DFT results

Compound & Symmetry & Theory & Result & expt. \\
\hline
monoclinic Tl$_{2}$Zr$_{2}$SnSe$_{6}$ (thallium zirconium tin selenide) & C2/m, monoclinic & r2SCAN+rVV10 shifted to the HSE06 gap & refractive index at 589 nm for light polarized along b 3.81; 589 nm refractive index for polarization 3° off the c-axis 3.67; refractive index at 589 nm nearly parallel to a* 4.40 & - \\
monoclinic Ga$_{2}$(HPO$_{3}$)$_{3}$·4H$_{2}$O & P2$_{1}$, monoclinic & r2SCAN shifted to the HSE06 gap & 589 nm refractive index for polarization 48° off the c-axis 1.56; principal refractive index at 589 nm (27° from a) 1.57; refractive index at 589 nm for light polarized along b 1.57 & - \\
orthorhombic NaCa$_{3}$Sb$_{2}$H & Immm, orthorhombic & r2SCAN+rVV10 shifted to the HSE06 gap & n$_{a}$(589 nm) 3.44; refractive index at 589 nm for light polarized along b 3.24; index of refraction for c-polarized light (589 nm) 3.16 & - \\
orthorhombic Gd(SeO$_{3}$)Br & Pnma, orthorhombic & r2SCAN shifted to the HSE06 gap & n$_{a}$(589 nm) 1.82; refractive index at 589 nm for light polarized along b 1.84; index of refraction for c-polarized light (589 nm) 1.92 & - \\
monoclinic Li$_{2}$MgNpS$_{4}$ (lithium magnesium neptunium sulfide) & P2/m, monoclinic & r2SCAN shifted to the HSE06 gap & 589 nm refractive index for polarization 40° off the c-axis 2.37; principal refractive index at 589 nm (21° from a) 2.53; refractive index at 589 nm for light polarized along b 2.55 & - \\
Pb7Bi4Se13 & C2/m & r2SCAN+rVV10 shifted to the HSE06 gap & n (λ = 589 nm, E nearly ⊥ ab) 4.85; principal refractive index at 589 nm (4° from a) 5.67; refractive index at 589 nm for light polarized along b 5.88 & - \\
monoclinic C$_{12}$H$_{18}$O$_{4}$ & Cc, monoclinic & r2SCAN+rVV10 shifted to the HSE06 gap & principal refractive index at 589 nm (56° from a) 1.59; refractive index at 589 nm for light polarized along b 1.70; 589 nm refractive index for polarization 30° off the c-axis 1.71 & - \\
monoclinic SrPdIO$_{6}$ & C2, monoclinic & r2SCAN shifted to the HSE06 gap & index of refraction for c-polarized light (589 nm) 1.94; n(589 nm) at 26° from the b axis 2.28; principal refractive index at 589 nm (26° from a) 2.33 & - \\
orthorhombic Ca$_{5}$Ga$_{6}$O$_{14}$ (calcium gallium oxide) & Cmc2$_{1}$, orthorhombic & r2SCAN shifted to the HSE06 gap & n$_{a}$(589 nm) 1.77; refractive index at 589 nm for light polarized along b 1.77; index of refraction for c-polarized light (589 nm) 1.79 & - \\
monoclinic K$_{2}$Cr$_{2}$TiSe$_{6}$ (potassium chromium titanium selenide) & C2/m, monoclinic & r2SCAN+rVV10 shifted to the HSE06 gap & principal refractive index at 589 nm (5° from a) 2.85; refractive index at 589 nm for light polarized along b 2.90; n (λ = 589 nm, E nearly ⊥ ab) 2.79 & - \\
monoclinic C$_{18}$H$_{12}$CuN$_{2}$O$_{2}$ & P2$_{1}$/c, monoclinic & r2SCAN+rVV10 shifted to the HSE06 gap & refractive index at 589 nm nearly parallel to a* 1.98; refractive index at 589 nm for light polarized along b 2.09; 589 nm refractive index for polarization 7° off the c-axis 2.36 & - \\
monoclinic Rb$_{2}$YCu$_{3}$F$_{12}$ (rubidium yttrium copper fluoride) & C2, monoclinic & r2SCAN shifted to the HSE06 gap & principal refractive index at 589 nm (22° from a) 1.54; refractive index at 589 nm for light polarized along b 2.65; 589 nm refractive index for polarization 55° off the c-axis 3.73 & - \\
Rb2NaVOF5 & I4mm & r2SCAN+U shifted to the HSE06 gap & real part of the refractive index at 589 nm with the electric field perpendicular to c 1.50; index of refraction for c-polarized light (589 nm) 1.67 & - \\
trigonal HfVI$_{6}$ (hafnium vanadium iodide) & P$\bar{3}$1m, trigonal & r2SCAN+U+rVV10 shifted to the HSE06 gap & real part of the refractive index at 589 nm with the electric field perpendicular to c 2.36; index of refraction for c-polarized light (589 nm) 2.77 & - \\
monoclinic KAgZnBr$_{4}$ (potassium silver zinc bromide) & P2$_{1}$/m, monoclinic & r2SCAN+rVV10 shifted to the HSE06 gap & refractive index at 589 nm for light polarized along b 1.88; principal refractive index at 589 nm (52° from a) 1.89; 589 nm refractive index for polarization 36° off the c-axis 1.92 & - \\
orthorhombic NaMoO(P$_{2}$O$_{7}$) & P2$_{1}$2$_{1}$2$_{1}$, orthorhombic & r2SCAN+U shifted to the HSE06 gap & n$_{a}$(589 nm) 1.77; refractive index at 589 nm for light polarized along b 1.87; index of refraction for c-polarized light (589 nm) 1.78 & - \\
CsMn2PuBr8 & R-3 & r2SCAN+U+rVV10 shifted to the HSE06 gap & real part of the refractive index at 589 nm with the electric field perpendicular to c 1.80; index of refraction for c-polarized light (589 nm) 1.82 & - \\
trigonal RaMgBiH (radium magnesium bismuth hydride) & P3m1, trigonal & r2SCAN shifted to the HSE06 gap + spin-orbit coupling & real part of the refractive index at 589 nm with the electric field perpendicular to c 4.05; index of refraction for c-polarized light (589 nm) 3.49 & - \\
monoclinic FePS$_{3}$ & C2/m, monoclinic & r2SCAN+rVV10 shifted to the HSE06 gap & refractive index along c* at a wavelength of 589 nm 2.26; refractive index at 589 nm for light polarized along b 2.75; n$_{a}$(589 nm) 3.10 & - \\
tetragonal GdBiOSe$_{2}$ & P4/nmm, tetragonal & r2SCAN+rVV10 shifted to the HSE06 gap & real part of the refractive index at 589 nm with the electric field perpendicular to c 4.21; index of refraction for c-polarized light (589 nm) 3.49 & - \\
monoclinic C$_{14}$H$_{10}$Cu$_{2}$N$_{6}$O & Pc, monoclinic & r2SCAN+rVV10 shifted to the HSE06 gap & refractive index at 589 nm for light polarized along b 1.83; refractive index at 589 nm nearly parallel to a* 2.07; 589 nm refractive index for polarization 8° off the c-axis 2.52 & - \\
monoclinic Rb$_{3}$La$_{2}$DySe$_{6}$ (rubidium lanthanum dysprosium selenide) & C2/m, monoclinic & r2SCAN+rVV10 shifted to the HSE06 gap & refractive index along c* at a wavelength of 589 nm 2.28; refractive index at 589 nm for light polarized along b 2.43; n$_{a}$(589 nm) 2.43 & - \\
orthorhombic InBF$_{4}$ & Pmn2$_{1}$, orthorhombic & r2SCAN shifted to the HSE06 gap & n$_{a}$(589 nm) 1.61; refractive index at 589 nm for light polarized along b 1.60; index of refraction for c-polarized light (589 nm) 1.59 & - \\
RbLi6TaO6 & R-3m & r2SCAN shifted to the HSE06 gap & real part of the refractive index at 589 nm with the electric field perpendicular to c 1.83; index of refraction for c-polarized light (589 nm) 1.80 & - \\
rhombohedral PbInCl$_{3}$ (lead indium chloride) & R$\bar{3}$, rhombohedral & r2SCAN shifted to the HSE06 gap + spin-orbit coupling & real part of the refractive index at 589 nm with the electric field perpendicular to c 2.29; index of refraction for c-polarized light (589 nm) 2.44 & - \\
monoclinic Sr$_{2}$InIrO$_{6}$ (strontium indium iridium oxide) & C2/m, monoclinic & r2SCAN shifted to the HSE06 gap & 589 nm refractive index for polarization 41° off the c-axis 1.80; principal refractive index at 589 nm (30° from a) 2.20; n(589 nm) at 30° from the b axis 2.42 & - \\
triclinic Li$_{3}$Ni$_{2}$Co$_{2}$O$_{8}$ (lithium nickel cobalt oxide) & P$\bar{1}$, triclinic & r2SCAN+U shifted to the HSE06 gap & 589 nm refractive index for polarization 48° off the c-axis 2.82; n(589 nm) at 22° from the b axis 2.86; principal refractive index at 589 nm (30° from a) 3.42 & - \\
trigonal TlFePuO$_{6}$ (thallium iron plutonium oxide) & P$\bar{3}$1c, trigonal & r2SCAN shifted to the HSE06 gap & real part of the refractive index at 589 nm with the electric field perpendicular to c 3.21; index of refraction for c-polarized light (589 nm) 2.45 & - \\
monoclinic Ba$_{3}$CuPtO$_{6}$ (barium copper platinum oxide) & C2/c, monoclinic & r2SCAN shifted to the HSE06 gap & refractive index at 589 nm for light polarized along b 2.10; 589 nm refractive index for polarization 35° off the c-axis 2.11; principal refractive index at 589 nm (38° from a) 2.26 & - \\
Cs3As2Br9 & P-3m1 & r2SCAN+rVV10 shifted to the HSE06 gap & real part of the refractive index at 589 nm with the electric field perpendicular to c 2.47; index of refraction for c-polarized light (589 nm) 2.50 & - \\
rhombohedral KRuCl$_{6}$ (potassium ruthenium chloride) & R$\bar{3}$, rhombohedral & r2SCAN+rVV10 shifted to the HSE06 gap & real part of the refractive index at 589 nm with the electric field perpendicular to c 2.75; index of refraction for c-polarized light (589 nm) 2.97 & - \\
MgSiO3 & Pbcn & r2SCAN shifted to the HSE06 gap & n$_{a}$(589 nm) 1.63; refractive index at 589 nm for light polarized along b 1.62; index of refraction for c-polarized light (589 nm) 1.62 & MgSiO3 (clinoenstatite, P21/c): refractive index 1.654 (at 589 nm), refractive index 1.66 (at 589 nm) \\